Computed values

Calculations on gaseous CNMe (name: methyl isocyanide) with G0W0@ωB97X-D3(BJ)//ωB97X-D3(BJ) yield an electron binding energy of occupied level 1, numbered downward from the highest with degenerate levels taken together of 11.7 eV, an electron binding energy of occupied level 2, numbered downward from the highest with degenerate levels taken together of 12.8 eV, an electron binding energy of occupied level 3, numbered downward from the highest with degenerate levels taken together of 16.7 eV and an electron binding energy of occupied level 4, numbered downward from the highest with degenerate levels taken together of 18.8 eV.
Calculations on gaseous GeI4 (name: germanium tetraiodide) with G0W0@ωB97X-D3(BJ)//ωB97X-D3(BJ) yield an electron binding energy of occupied level 1, numbered downward from the highest with degenerate levels taken together of 9.8 eV, an electron binding energy of occupied level 2, numbered downward from the highest with degenerate levels taken together of 10.2 eV, an electron binding energy of occupied level 3, numbered downward from the highest with degenerate levels taken together of 10.7 eV, an electron binding energy of occupied level 4, numbered downward from the highest with degenerate levels taken together of 12.5 eV and an electron binding energy of occupied level 5, numbered downward from the highest with degenerate levels taken together of 16.7 eV.
Calculations on gaseous VO(OH)3 (name: trihydroxooxovanadium) with G0W0@ωB97X-D3(BJ)//ωB97X-D3(BJ) (remark: not checked against measurements) yield an electron binding energy of occupied level 1, numbered downward from the highest with degenerate levels taken together of 11.6 eV, an electron binding energy of occupied level 2, numbered downward from the highest with degenerate levels taken together of 12.3 eV, an electron binding energy of occupied level 3, numbered downward from the highest with degenerate levels taken together of 12.7 eV, an electron binding energy of occupied level 4, numbered downward from the highest with degenerate levels taken together of 13.1 eV, an electron binding energy of occupied level 5, numbered downward from the highest with degenerate levels taken together of 13.8 eV and an electron binding energy of occupied level 6, numbered downward from the highest with degenerate levels taken together of 14.2 eV.
Calculations on gaseous α-terpinene (name: 1-isopropyl-4-methyl-1,3-cyclohexadiene) with G0W0@ωB97X-D3(BJ)//ωB97X-D3(BJ) yield an electron binding energy of occupied level 1, numbered downward from the highest with degenerate levels taken together of 7.8 eV, an electron binding energy of occupied level 2, numbered downward from the highest with degenerate levels taken together of 10.5 eV, an electron binding energy of occupied level 3, numbered downward from the highest with degenerate levels taken together of 10.9 eV, an electron binding energy of occupied level 4, numbered downward from the highest with degenerate levels taken together of 11.3 eV, an electron binding energy of occupied level 5, numbered downward from the highest with degenerate levels taken together of 11.9 eV and an electron binding energy of occupied level 6, numbered downward from the highest with degenerate levels taken together of 12.2 eV.
With G0W0@ωB97X-D3(BJ)//ωB97X-D3(BJ), we obtain for gaseous HfI(NMe2)3 (name: tris(dimethylamido)iodohafnium) (remark: not checked against measurements) an electron binding energy of occupied level 1, numbered downward from the highest with degenerate levels taken together of 8.5 eV, an electron binding energy of occupied level 2, numbered downward from the highest with degenerate levels taken together of 8.6 eV, an electron binding energy of occupied level 3, numbered downward from the highest with degenerate levels taken together of 9.3 eV, an electron binding energy of occupied level 4, numbered downward from the highest with degenerate levels taken together of 10.1 eV, an electron binding energy of occupied level 5, numbered downward from the highest with degenerate levels taken together of 11.4 eV and an electron binding energy of occupied level 6, numbered downward from the highest with degenerate levels taken together of 13.2 eV.
Calculations on gaseous SnCl3(OiPr) (name: trichloro(isopropoxo)tin) with G0W0@ωB97X-D3(BJ)//ωB97X-D3(BJ) yield an electron binding energy of occupied level 1, numbered downward from the highest with degenerate levels taken together of 10.9 eV.
With G0W0@ωB97X-D3(BJ)//ωB97X-D3(BJ), we obtain for gaseous Rh(EtCp) (name: (ethylcyclopentadienyl)rhodium) (remark: not checked against measurements) an electron binding energy of occupied level 1, numbered downward from the highest with degenerate levels taken together of 6.5 eV, an electron binding energy of occupied level 2, numbered downward from the highest with degenerate levels taken together of 7.3 eV, an electron binding energy of occupied level 3, numbered downward from the highest with degenerate levels taken together of 7.9 eV, an electron binding energy of occupied level 4, numbered downward from the highest with degenerate levels taken together of 8.2 eV, an electron binding energy of occupied level 5, numbered downward from the highest with degenerate levels taken together of 8.5 eV and an electron binding energy of occupied level 6, numbered downward from the highest with degenerate levels taken together of 8.8 eV.
With G0W0@ωB97X-D3(BJ)//ωB97X-D3(BJ), we obtain for gaseous Cr(C2H4)(CO)4 (name: tetracarbonyl(ethylene)chromium) (remark: not checked against measurements) an electron binding energy of occupied level 1, numbered downward from the highest with degenerate levels taken together of 7.7 eV, an electron binding energy of occupied level 2, numbered downward from the highest with degenerate levels taken together of 7.8 eV, an electron binding energy of occupied level 3, numbered downward from the highest with degenerate levels taken together of 8.3 eV, an electron binding energy of occupied level 4, numbered downward from the highest with degenerate levels taken together of 11.1 eV, an electron binding energy of occupied level 5, numbered downward from the highest with degenerate levels taken together of 13.6 eV and an electron binding energy of occupied level 6, numbered downward from the highest with degenerate levels taken together of 13.9 eV.